DFT results

At the Boltzmann equation in the hybrid HSE06, with Sb's mass set to 74.9 level, Al$_3$CuSb$_2$Se$_2$ (#115) (temperature: 300, grain: 20, mass of: Sb, mass: 74.9) shows a direction-averaged lattice thermal conductivity κ$_{lat}$ at room temperature from the HSE06 phonon BTE with one element's atomic mass altered of 6.63 W m-1 K-1, a κ$_L$ along the highest-κ$_L$ direction with one element's mass modified (BTE, HSE06, 300 K) of 7.75 W m-1 K-1, a smallest principal value of the HSE06 BTE lattice thermal conductivity tensor at room temperature with the mass of one element artificially altered of 4.38 W m-1 K-1, a phonon thermal conductivity anisotropy (highest/lowest direction) at room temperature from the Boltzmann equation in HSE06, with mass substitution on one element of 1.77, an average isotopically pure lattice thermal conductivity at room temperature (BTE, HSE06, atomic mass of one element changed) of 6.68 W m-1 K-1 and a mean relative phonon linewidth at room temperature (BTE, HSE06, one element's mass changed) of 1.75 %.
According to r²SCAN+rVV10, Ti$_5$O$_2$ (#15) has a shear modulus G of 91 GPa and an elastic modulus of 233 GPa.
According to r²SCAN+DMFT at 600 K with no U on the anions, paramagnetic, at long wavelengths, Mn$_2$CdCl$_6$ (#162) has a n(ω→0) from DMFT of 1.825.
According to r2SCAN, the (103) surface of Zn3BeO4 (I-42m) has a surface energy per unit area of 1.48 J/m2.